ωB97M-V/C-PCM//B3LYP-D4 predicts that aqueous Si–N cleavage of the Si(NH₂)₂F-N(SiH₃)₂ cluster model of SiN_x with water as the reactant and NH₃ as the promoter (3 further explicit waters, etchant at 1 mol/L, associative path) (remark: this method missed its lab check; probably overstates the barrier, as another protonated group would leave first; ωB97M-V's Si-N barriers are far below those from measured etch rates) has a Gibbs energy of activation at 25 °C taken as the largest increase from the reactants or any preceding minimum of 78.1 kJ mol⁻¹ and a log10 k (Eyring, per bond, k in s⁻¹, 25 °C, 1 M etchant) of -0.9.
ωB97M-V/SMD//B3LYP-D4 gives the H₃O⁺-assisted cleavage of the Si–N bond of Si(OH)F₂-NHSiH₃ (a Si3N4 model cluster) by H₃PO₄ in water (3 further explicit waters, etchant at 1 mol/L, its parts already together, an alternative to the lowest path found, associative path) (remark: this method missed its lab check; rough, as a constrained structure stands in for a saddle; ωB97M-V's Si-N barriers are far below those from measured etch rates) a Gibbs energy of activation at 25 °C taken as the largest increase from the reactants or any preceding minimum of 51.8 kJ mol⁻¹.
r2SCAN-D4/SMD//B3LYP-D4 predicts that the cleavage of the W–O bond by H₃PO₄ in water for the WO₂(OH)-OWO₂OH cluster model of WO₃ (6 further explicit waters, etchant at 1 mol/L, a path on which the metal first binds the new group) (remark: this method missed its lab check; the vibrations don't confirm a saddle; the metal has fewer neighbors than in many solids, so may react far more easily than its film; the metal may hold too few waters; ωB97M-V's barriers on metals are below measured ones; forms with a further bridge, which can be much lower, were left out) has a Gibbs energy of activation at 25 °C taken as the largest increase from the reactants or any preceding minimum of 39.1 kJ mol⁻¹ and a log10 k (Eyring, per bond, k in s⁻¹, 25 °C, 1 M etchant) of 5.9.
LC-ωPBE-D3(BJ)/SMD//B3LYP-D4 predicts that the cleavage of the Si–N bond by H₃PO₄ in water for the Si(OH)₃-N(CH₃)SiH₃ cluster model of SiCN (3 further explicit waters, etchant at 1 mol/L, associative path) (remark: this method missed its lab check; ωB97M-V's Si-N barriers are far below those from measured etch rates) has a Gibbs energy of activation at 25 °C taken as the largest increase from the reactants or any preceding minimum of 32.9 kJ mol⁻¹ and a log10 k (Eyring, per bond, k in s⁻¹, 25 °C, 1 M etchant) of 7.0.
DLPNO-CCSD(T)/CBS//B3LYP-D4 plus ωB97M-V/SMD solvation predicts that the breaking of the Si-O bond in a cluster model of SiO₂, SiF₃-OSiH₃, on reaction with OH⁻ in the aqueous phase (2 further explicit waters, etchant at 1 mol/L, associative path) (remark: this method missed its lab check) has a Gibbs energy of activation at 25 °C taken as the largest increase from the reactants or any preceding minimum of 85.4 kJ mol⁻¹ and a log10 k (Eyring, per bond, k in s⁻¹, 25 °C, 1 M etchant) of -2.2.
r2SCAN-D4/SMD//B3LYP-D4 gives the aqueous oxidation of the Ge-Ge bond of Ge(OH)2-Ge on an edge of a ten-atom cage cut from germanium and capped with H, as on a (100) face (a cluster model of germanium) by H2O2 (3 further explicit waters, etchant at 1 mol/L, an alternative to the lowest path found, multistep oxidation) (remark: this method missed its lab check; ωB97M-V's barriers for Ge and SiGe are far above those from measured etch rates) a Gibbs energy of activation at 25 °C taken as the largest increase from the reactants or any preceding minimum of 82.6 kJ mol⁻¹.
PBE0-D3(BJ)/SMD//B3LYP-D4 gives the splitting of the silicon model compound SiHF₂-SiH₃ at the Si-Si bond by the NH₂O⁻ anion in water (3 further explicit waters, etchant at 1 mol/L, an alternative to the lowest path found, associative path) (remark: this method missed its lab check; rough, as a constrained structure stands in for a saddle) a Gibbs energy of activation at 25 °C taken as the largest increase from the reactants or any preceding minimum of 45.8 kJ mol⁻¹.
ωB97M-V/SMD//B3LYP-D4 gives acidic hydrolytic cleavage of the Ge-Ge linkage in the Ge cluster model GeH(GeH₃)₂-GeH₃ with aqueous H₃O⁺ (3 further explicit waters, etchant at 1 mol/L, dissociative path) (remark: this method missed its lab check; ωB97M-V's barriers for Ge and SiGe are far above those from measured etch rates) a Gibbs energy of activation at 25 °C taken as the largest increase from the reactants or any preceding minimum of 193.0 kJ mol⁻¹, a log10 k (Eyring, per bond, k in s⁻¹, 25 °C, 1 M etchant) of -21.0 and a base-10 logarithm of the second-order rate constant per bond in L/(mol·s) from the Eyring equation at 25 °C and infinite dilution of -21.0.
r2SCAN-D4/SMD//B3LYP-D4 gives Si-H bond oxidation by H₂O₂ in aqueous solution (Si cluster model Si(SiH₃)₃-H) (4 further explicit waters, etchant at 1 mol/L, an alternative to the lowest path found, one-step oxidation) (remark: this method missed its lab check) a Gibbs energy of activation at 25 °C taken as the largest increase from the reactants or any preceding minimum of 101.5 kJ mol⁻¹.
LC-ωPBE-D3(BJ)/SMD//B3LYP-D4 predicts that HF₂⁻ attack on Si(SiH₃)₃-H (a cluster representing silicon) with Si–H cleavage in water (1 further explicit water, etchant at 1 mol/L, associative path) (remark: this method missed its lab check; rough, as its top isn't a saddle; with so few waters the barrier may be far off) has a Gibbs energy of activation at 25 °C taken as the largest increase from the reactants or any preceding minimum of 97.1 kJ mol⁻¹ and a log10 k (Eyring, per bond, k in s⁻¹, 25 °C, 1 M etchant) of -4.2.
r2SCAN-D4/SMD//B3LYP-D4 gives the aqueous cleavage of the Si-Si bond of SiH(OSiH3)(SiH3)-SiH3 (a cluster model of silicon's native oxide) by HF2⁻ (3 further explicit waters, etchant at 1 mol/L, associative path) (remark: this method missed its lab check) a Gibbs energy of activation at 25 °C taken as the largest increase from the reactants or any preceding minimum of 69.3 kJ mol⁻¹ and a log10 k (Eyring, per bond, k in s⁻¹, 25 °C, 1 M etchant) of 0.6.
PBE0-D3(BJ)/SMD//B3LYP-D4 gives the aqueous cleavage of the In-O bond of In(OH)2(H2O)-OIn(OH)2(H2O) (a cluster model of In2O3) by NH2OH (by its O) (3 further explicit waters, etchant at 1 mol/L, an alternative to the lowest path found, a path on which the metal first binds the new group) (remark: this method missed its lab check; the metal has fewer neighbors than in many solids, so may react far more easily than its film; the metal may hold too few waters; ωB97M-V's barriers on metals are below measured ones; forms with a further bridge, which can be much lower, were left out) a Gibbs energy of activation at 25 °C taken as the largest increase from the reactants or any preceding minimum of 51.6 kJ mol⁻¹.
ωB97M-V/C-PCM//B3LYP-D4 gives the aqueous cleavage of the Ge-O bond of Ge(OH)F2-OSiH3 (a cluster model of SiGe's oxide) by F⁻ (3 further explicit waters, etchant at 1 mol/L, associative path) (remark: this method missed its lab check) a Gibbs energy of activation at 25 °C taken as the largest increase from the reactants or any preceding minimum of 50.2 kJ mol⁻¹ and a log10 k (Eyring, per bond, k in s⁻¹, 25 °C, 1 M etchant) of 4.0.
r2SCAN-D4/SMD//B3LYP-D4 predicts that the Si–O bond-breaking reaction of H₃PO₄ with the gallium silicate cluster SiF₃-OGa(OH)₂(H₂O) in water (3 further explicit waters, etchant at 1 mol/L, associative path) (remark: this method missed its lab check; the metal has fewer neighbors than in many solids, so may react far more easily than its film; the metal may hold too few waters; forms with a further bridge, which can be much lower, were left out) has a Gibbs energy of activation at 25 °C taken as the largest increase from the reactants or any preceding minimum of 44.4 kJ mol⁻¹ and a log10 k (Eyring, per bond, k in s⁻¹, 25 °C, 1 M etchant) of 5.0.
r2SCAN-D4/SMD//B3LYP-D4 predicts that the aqueous cleavage of the Si-O bond of SiF3-OZr(OH)3 (a cluster model of a silicate of Zr) by F⁻ (3 further explicit waters, etchant at 1 mol/L, an alternative to the lowest path found, associative path) (remark: this method missed its lab check; the metal has fewer neighbors than in many solids, so may react far more easily than its film; the metal may hold too few waters; forms with a further bridge, which can be much lower, were left out) has a Gibbs energy of activation at 25 °C taken as the largest increase from the reactants or any preceding minimum of 46.4 kJ mol⁻¹.
DLPNO-CCSD(T)/CBS//B3LYP-D4 plus ωB97M-V/SMD solvation predicts that water attack on the SiN_x model cluster Si(NH₂)₃-NH₂ in the aqueous phase with rupture of the Si–N bond (2 further explicit waters, in pure water, associative path) (remark: this method missed its lab check; ωB97M-V's Si-N barriers are far below those from measured etch rates) has a Gibbs energy of activation at 25 °C taken as the largest increase from the reactants or any preceding minimum of 89.5 kJ mol⁻¹ and a common logarithm of the transition-state theory (TST) rate per bond per second in pure water at 25 °C of -2.9.
DLPNO-CCSD(T)/CBS//B3LYP-D4 plus ωB97M-V/SMD solvation gives the reaction Si(OH)₃-SiH₂BH₃⁻ + OH⁻ in water that cleaves the Si-Si bond (cluster model of B-doped silicon) (3 further explicit waters, etchant at 1 mol/L, an alternative to the lowest path found, associative path) (remark: this method missed its lab check; continuum solvation is poor at so high a charge) a Gibbs energy of activation at 25 °C taken as the largest increase from the reactants or any preceding minimum of 88.5 kJ mol⁻¹.
LC-ωPBE-D3(BJ)/SMD//B3LYP-D4 gives Sn–O bond rupture upon HF₂⁻ attack on the Sn-silicate model compound Sn(OH)₃-OSi(OH)₃ in aqueous media (3 further explicit waters, etchant at 1 mol/L, an alternative to the lowest path found, a path on which the metal first binds the new group) (remark: this method missed its lab check; the metal has fewer neighbors than in many solids, so may react far more easily than its film; the metal may hold too few waters; ωB97M-V's barriers on metals are below measured ones; forms with a further bridge, which can be much lower, were left out) a Gibbs energy of activation at 25 °C taken as the largest increase from the reactants or any preceding minimum of 48.9 kJ mol⁻¹.
PBE0-D3(BJ)/SMD//B3LYP-D4 gives the aqueous oxidation of the Si-H bond of an edge SiH-H group on an H-capped ten-atom silicon cage modelling the Si(100) face, by H₂O₂ with HF (3 further explicit waters, etchant at 1 mol/L, its parts already together, one-step oxidation) (remark: this method missed its lab check) a Gibbs energy of activation at 25 °C taken as the largest increase from the reactants or any preceding minimum of 122.6 kJ mol⁻¹ and a log10 of the pseudo-first-order Eyring rate constant per bond in s⁻¹ at 25 °C and 1 mol/L preassociated etchant of -8.7.
ωB97M-V/C-PCM//B3LYP-D4 gives the cleavage of the Si–N bond by HF in water for the SiF₃-NHCH₃ cluster model of SiCN (3 further explicit waters, etchant at 1 mol/L, associative path) (remark: this method missed its lab check; ωB97M-V's Si-N barriers are far below those from measured etch rates) a Gibbs energy of activation at 25 °C taken as the largest increase from the reactants or any preceding minimum of 81.8 kJ mol⁻¹ and a log10 k (Eyring, per bond, k in s⁻¹, 25 °C, 1 M etchant) of -1.5.
ωB97M-V/SMD//B3LYP-D4 predicts that the aqueous cleavage of the Si-Ge bond of SiF3-Ge(GeH3)3 (a cluster model of SiGe) by HF (3 further explicit waters, etchant at 1 mol/L, associative path) (remark: this method missed its lab check; B3LYP-D4 and ωB97M-V disagree, so the saddle may be misplaced; a lower path may exist; ωB97M-V's barriers for Ge and SiGe are far above those from measured etch rates) has a Gibbs energy of activation at 25 °C taken as the largest increase from the reactants or any preceding minimum of 72.9 kJ mol⁻¹, a log10 k (Eyring, per bond, k in s⁻¹, 25 °C, 1 M etchant) of 0.0 and a base-10 logarithm of the second-order rate constant per bond in L/(mol·s) from the Eyring equation at 25 °C and infinite dilution of 0.0.
PBE0-D3(BJ)/SMD//B3LYP-D4 predicts that the aqueous cleavage of the Si-O bond of Si(OH)3-OSO2OH (a cluster model of SiO2 in sulfuric acid) by water (helped by NH3) (3 further explicit waters, etchant at 1 mol/L, associative path) (remark: this method missed its lab check) has a Gibbs energy of activation at 25 °C taken as the largest increase from the reactants or any preceding minimum of 36.4 kJ mol⁻¹ and a log10 k (Eyring, per bond, k in s⁻¹, 25 °C, 1 M etchant) of 6.4.
r2SCAN-D4/SMD//B3LYP-D4 gives the aqueous cleavage of the Ge-Ge bond of Ge(OGeH3)2(GeH3)-GeH3 (a cluster model of germanium under its native oxide) by F⁻ (3 further explicit waters, etchant at 1 mol/L, direct path with no adduct) (remark: this method missed its lab check; ωB97M-V's barriers for Ge and SiGe are far above those from measured etch rates) a Gibbs energy of activation at 25 °C taken as the largest increase from the reactants or any preceding minimum of 110.2 kJ mol⁻¹ and a log10 k (Eyring, per bond, k in s⁻¹, 25 °C, 1 M etchant) of -6.5.
ωB97M-V/C-PCM//B3LYP-D4 predicts that the aqueous cleavage of the Si-N bond of Si(NH2)2(OH)-NHSiH3 (a cluster model of silicon nitride) by acid hydrolysis with H3O⁺ (4 further explicit waters, etchant at 1 mol/L, associative path) (remark: this method missed its lab check; probably overstates the barrier, as another protonated group would leave first; ωB97M-V's Si-N barriers are far below those from measured etch rates) has a Gibbs energy of activation at 25 °C taken as the largest increase from the reactants or any preceding minimum of 63.4 kJ mol⁻¹ and a log10 k (Eyring, per bond, k in s⁻¹, 25 °C, 1 M etchant) of 1.7.